{"formula": "C14H12F2N4S2", "sg": "P-1", "xc": "r²SCAN+rVV10", "computed minimum vertical gap between the valence and conduction bands [eV]": 3.12}
{"formula": "YP2O7", "sg": "Pa-3", "xc": "r2SCAN", "Y 4d contribution to N(EF) in states per eV per Y atom": 0.059, "P 3p contribution to N(EF) in states per eV per P atom": 0.004, "O 2p contribution to N(EF) in states per eV per O atom": 0.79}
{"formula": "C16H12Br2N4O2", "sg": "P-1", "xc": "r²SCAN+rVV10", "volume [Å³/atom]": 10.9}
{"formula": "silver tetrachlorogallate", "sg": "I-4", "xc": "r²SCAN+rVV10", "dE_g/dP [meV/GPa]": -76.0, "computed derivative of the band gap with respect to ln V [eV]": 1.00, "computed slope of the minimum direct gap vs. ln(V/V0) [eV]": 0.95, "bulk modulus (K) [GPa]": 13.2}
{"formula": "RbHP2O6", "sg": "C2/c", "xc": "r2SCAN", "main component Vzz of the EFG tensor at Rb [×10²¹ V/m²]": -5.05, "quadrupole asymmetry parameter for rubidium": 0.23, "unsigned quadrupole coupling constant (QCC) of Rb [MHz]": 16.3, "highest pure quadrupole resonance frequency of rubidium [MHz]": 8.23, "main component Vzz of the EFG tensor at H [×10²¹ V/m²]": 0.58, "quadrupole asymmetry parameter for hydrogen": 0.40}
{"formula": "CaSb", "sg": "P-62m", "xc": "r²SCAN+rVV10", "spectral reflectance R(λ) at 450 nm [%]": 42, "spectral reflectance R(λ) at 550 nm [%]": 37, "spectral reflectance R(λ) at 633 nm [%]": 40, "spectral reflectance R(λ) at 650 nm [%]": 41}
{"formula": "Hf2Ti3C4", "sg": "C2/m", "xc": "r2SCAN", "g(EF) [per eV per atom]": 0.25}
{"formula": "Pb2CdPtO6", "sg": "Cmmm", "xc": "r2SCAN", "main component Vzz of the EFG tensor at Pb [×10²¹ V/m²]": 19.4, "quadrupole asymmetry parameter for lead": 0.12, "main component Vzz of the EFG tensor at Cd [×10²¹ V/m²]": 11.8, "quadrupole asymmetry parameter for cadmium": 0.04}